compound & symmetry & case & method & result \\
\hline
Cu₂In₃Sr₃ & Cmcm & - & DFT-r2SCAN & ρ 5.47 g/cc; E_hull (compound itself excluded from the hull) 68 meV atom⁻¹; E_coh per atom 2.90 eV/atom; D(EF) 0.65 per eV per atom \\
Cu₂HfSe₅Sr₂(101̄) & C2/m & - & r2SCAN+rVV10 & γ_surf 0.4 J m-2 \\
As₂PdSr₃ & Pnma & interstitial copper & the study of a defect (r2SCAN+rVV10, against HSE06's band edges) & defect formation enthalpy at mid-gap EF under the growth conditions most favourable to the defect 1.20 eV; interstitial formation energy at mid-gap (elemental reference) 1.18 eV \\
Ta6C5 & C2/m & - & DFT-r2SCAN & ρ 14.50 g/cc; E_hull (compound itself excluded from the hull) 55 meV atom⁻¹; E_coh per atom 8.46 eV/atom; D(EF) 0.36 per eV per atom \\
LaMg₅Zn₂(010) & Immm & - & DFT-r2SCAN & E_vac − EF 3.3 eV \\
SrBe2N2 & I4/mcm & - & r2SCAN+rVV10 & ρ 3.78 g/cc; E_hull (compound itself excluded from the hull) -122 meV atom⁻¹; E_coh per atom 5.12 eV/atom \\
Hf2Zr3Ti & P-6m2 & - & DFT-r2SCAN & magnetization M 0.0 μB per atom \\
AgSbTe(210) & Pnma & - & r2SCAN+rVV10 & γ_surf 0.4 J m-2 \\